We ran PBEsol+SOC on a neutral Mn antisite on the Mg site (next to 12 Mg) in Mg14YMn intermetallic (space group #187) (32 atoms per supercell) and found that its DOS within ~0.4 eV of EF is 0.609 states/eV per atom, its total spin magnetic moment of the cell is 12.04 Bohr magnetons, its max. atomic spin moment ms is 3.815 Bohr magnetons and its magnitude of the largest atomic orbital magnetic moment is 0.025 Bohr magnetons.
We ran r²SCAN on Au5BiS4 (gold bismuth sulfide) (space group #2) and found that its ΔHf is -0.11 eV per atom.
We ran HSE06 on a neutral Pd antisite on the Bi site in TaPd6Bi intermetallic (space group #123) (32 atoms per supercell) and found that its DOS within ~0.4 eV of EF is 0.343 states/eV per atom.
When HfV2MoO6 (hafnium vanadium molybdenum oxide) (space group #146) is calculated with r²SCAN, the volume per atom is 10.8 Å^3/atom.
When Co replacing Al (site 1 of 2) in Sc9Al3O2 (scandium aluminum oxide) (space group #164) (11.1% Co doping) is calculated with PBEsol+DMFT, the maximum long-time d-shell magnetic moment in the paramagnetic phase is 0.408 Bohr magnetons and the largest equal-time local magnetic moment of any d shell is 1.588 Bohr magnetons.
When Sn replacing Sb (site 2 of 4) in AlAsIn4Sb4 (space group #44) (on 1 of 12 sublattice sites) is calculated with SOGGA11 (remark: doubtful: it includes the strain energy of another functional's geometry), the substitution energy E_sub is 0.56 eV.
We ran r²SCAN on a neutral vacant H site in K2MgCoH6 (potassium magnesium cobalt hydride) (space group #147) (30 atoms per supercell) and found that its DOS within ~0.4 eV of EF is 0.224 states/eV per atom.
When the (111) surface of Rb2TaCl6 (rubidium tantalum chloride) (space group #225) (5.7 Å thick film) is calculated with PBEsol, the WF is 3.36 eV.
We ran PBEsol on the (10-11) surface of MgSnP (magnesium tin phosphide) (space group #166) (7.6 Å thick film) and found that its E_surf is 0.65 J/m^2.
When the (110) surface of Zr2CoNiSb2 (zirconium cobalt nickel antimonide) (space group #122) (8.5 Å thick film) is calculated with PBEsol, the WF is 4.16 eV.
We ran WC on the (110) surface of ClCs5F4 (space group #12) (8.1 Å thick film) (remark: doubtful: it includes the strain energy of another functional's geometry) and found that its E_surf is 0.17 J/m^2.
We ran r²SCAN on the (100) surface of MoP2 (space group Cmc21) (4.7 Å film) and found that its E_surf is 2.36 J/m^2.
When ScAuAl intermetallic (space group #190) is calculated with r²SCAN, the DOS within ~0.4 eV of EF is 0.428 states/eV per atom.
We ran r²SCAN on a neutral vacant Ti site (site 1 of 3) in Ti4CoCu3 intermetallic (space group #107) (32 atoms per supercell, pure elements as reference) and found that its formation energy is 3.46 eV.
When ScZrS (scandium zirconium sulfide) (space group #129) is calculated with PBEsol, the ΔHf is -1.27 eV per atom.
When MnIr4Ga3 intermetallic (space group #139) is calculated with PBEsol+DMFT, the maximum long-time d-shell magnetic moment in the paramagnetic phase is 3.826 Bohr magnetons and the largest equal-time local magnetic moment of any d shell is 3.946 Bohr magnetons.
We ran r²SCAN on Ge replacing Si in RbAu3Si (rubidium gold silicide) (space group #146) (on 1 of 7 sublattice sites) and found that its substitution energy E_sub is 0.19 eV.
We ran HSE06 on the (110) surface of K2MnH6 (potassium manganese hydride) (space group #225) (8.6 Å thick film) and found that its E_surf is 0.20 J/m^2.
We ran PBEsol on the (100) surface of La3Co2Si2N3 (space group I4/mmm) (3.8 Å film) and found that its WF is 2.56 eV.
When Al replacing Ge in Ge3Sc10Te3 (space group #157) (on 1 of 9 sublattice sites) is calculated with PBEsol, the DOS within ~0.4 eV of EF is 0.801 states/eV per atom.
When a neutral La vacancy in La2Ag4ZnGa3 (space group P-4m2) (30-atom cell, from the pure elements) is calculated with r²SCAN, the formation energy is 3.90 eV.
We ran r²SCAN on Sc replacing Zr (site 4 of 4) in Zr5Te6 (zirconium telluride) (space group #164) (on 1 of 15 sublattice sites) and found that its lattice constant a is 11.86 angstrom, its c-axis length is 7.118 angstrom, its doped-site bond distance d_avg, averaged over the 11 nearest neighbours is 3.290 angstrom and its relative change in volume per atom is 0.236 %.
When As replacing Se (site 6 of 7) in GeSSe7Sn3 (space group #156) (on 1 of 21 sublattice sites) is calculated with PET-OMat-S+D3(BJ) (machine-learned potential) (remark: doubtful: it relaxed to a cell whose proportions differ from the given one's by over 8%), the substitution energy E_sub is 1.37 eV.
When La2In2Zn2TeSe5 (space group Pm) is calculated with r²SCAN, the transverse wave speed cT in a polycrystalline solid is 1.639 km/s and the θD^el is 170.8 K.